Q: What does GGA-PBEsol give for SrRuSi3 (I4mm)?
A: The volume is 17.8 A^3/atom.

Task: estimate the PET-OMat-S (machine-learned potential) result for TiMnSb(001) surface (P4/nmm) (18.1 Å film).
Answer: E_surf 0.38 J/m^2

Q: What does BEEF-vdW give for Fe2Ir(100) surface (C2/m) (16.7 Å film) (remark: doubtful: it includes the strain energy of another functional's geometry)?
A: The E_surf is 2.61 J/m^2.

Task: estimate the GGA-PBEsol result for CaZrO3(10-11) surface (R-3) (9.2 Å film).
Answer: E_surf 1.28 J/m^2

Task: estimate the GGA-PBEsol result for Rb3K2AgSb2(11-20) surface (R-3m) (9.1 Å film).
Answer: ionization potential (IP) 2.76 eV

Task: estimate the TASK result for a hafnium-for-lutetium substitution in NaLuRuH6 (F-43m) (1 in 4) (remark: doubtful: the moment doesn't fit the electron count, so bands are partly filled on this k-mesh).
Answer: theoretical largest Eg near the Fermi energy 3.037 eV and theoretical energy separation between the highest filled and lowest empty states 0.000 eV

Q: What does r²SCAN give for an ultrathin sheet of TiS5 (Cmcm) (3 layers) (remark: doubtful)?
A: The work function is 5.24 eV.

Q: What does r²SCAN give for a neutral Sr vacancy in SrHgO2 (R-3m) (28-atom cell, from the pure elements) (remark: doubtful: it includes the strain energy of another functional's geometry)?
A: The formation energy is 10.34 eV.

Task: estimate the r²SCAN+SOC result for Sr14CaMg (P4/mmm).
Answer: average DOS within approximately ±0.4 eV of the Fermi level 1.194 states/eV per atom

Q: What does HSEsol give for Be2Zn2CdSSe4 (Imm2) (remark: doubtful: it includes the strain energy of another functional's geometry)?
A: The enthalpy of mixing ΔH_mix from the Imm2 end members Be2Cd3SSe4 and Be2Zn3SSe4 is 6.393 meV per atom.

Q: What does HSE06 give for a mercury-for-zinc substitution (site 3 of 4) in ordered ZnS0.75Se0.25 (R3m) (1 in 16)?
A: The theoretical largest Eg near the Fermi energy is 2.536 eV and the theoretical energy separation between the highest filled and lowest empty states is 2.536 eV.

Q: What does GGA-PBEsol give for a europium-for-strontium substitution (next to 2 Pd and 10 Sn) in Sr2PdSn3 (Fmmm) (12.5% Eu)?
A: The lattice constant a is 8.973 Å, the b is 9.373 Å, the unit-cell parameter c is 16.23 Å, the average distance from the dopant site to its 12 nearest neighbors is 3.506 Å and the atomic volume change ΔΩ/Ω0 is -1.459 %.

Task: estimate the r²SCAN result for the (101) surface of Nb4GaSb2 (I4/mcm) (8.9 Å film).
Answer: E_surf 1.76 J/m^2

Task: estimate the r²SCAN result for a carbon-for-nitrogen substitution (site 1 of 2) in ordered Ga2.5Al0.5NP2 (Cm) (1 in 6).
Answer: lattice constant a 13.63 Å, b 3.587 Å, unit-cell parameter c 8.662 Å, average distance from the dopant site to its 4 nearest neighbors 2.013 Å and atomic volume change ΔΩ/Ω0 0.161 %

Q: What does r²SCAN give for the (110) surface of Cd2ZnSe3 (Cmc21) (8.2 Å film)?
A: The E_surf is 0.32 J/m^2.

Q: What does mBEEF give for Pd3PtGe2(001) surface (C2/c) (7.6 Å film)?
A: The work function is 4.71 eV.